First-principles data

[HSE06 (relaxed in HSE06)] interstitial O2 in a-InGaZnO with In:Ga:Zn = 3:2:1, at a site beside a void where it rests at charge 0 as a triplet O2 molecule, with O bonded to no metal, and O bonded to In at 2.39 Å (remark: a learned potential made the glass; not checked against measurements, and a related check on crystals missed; one site in one model): E_c − ε(0/−2) = 0.82 eV, E_c − ε(0/−1) = 0.95 eV, E_c − ε(−1/−2) = 0.68 eV
[RPBE] In impurity at the Σ9 (114)[1-10] symmetric tilt grain boundary in body-centered cubic Mo, one solute atom per 0.84 nm² (remark: the same calculation in r2SCAN missed its lab check): impurity segregation energy from substitutional solution in bulk molybdenum, energetically most favourable site (negative if bound) = -1.44 eV